## F22Sr5Zr3 (011) surface [P2_12_12], terminated by 2 F over F and F
r2SCAN results
occupied surface-state energy referenced to the valence band top: 1.10 eV
E_CBM − ESS (lowest unoccupied surface state): 0.11 eV
azimuthally averaged tensile surface stress: 0.8 N/m